Computed values

## ordered BeSn0.5Si0.5As2 in I-4, tetragonal
r²SCAN results
root mean square atomic displacement (Be, ∥ c, 298 K): 0.095 Å
root-mean-square displacement of beryllium perpendicular to the c axis at 298 K: 0.095 Å
root mean square atomic displacement (Sn, ∥ c, 298 K): 0.085 Å
root-mean-square displacement of tin perpendicular to the c axis at 298 K: 0.083 Å
root mean square atomic displacement (Si, ∥ c, 298 K): 0.081 Å
root-mean-square displacement of silicon perpendicular to the c axis at 298 K: 0.081 Å

## La2O2(SO4) in C2/c
r²SCAN results
ε∞: 3.58
ionic permittivity: 11.0
refr. index: 1.89
double refraction: 0.074
reflectance R (hν < Eg): 0.095
optical polarizability: 13.7 Å³ per formula unit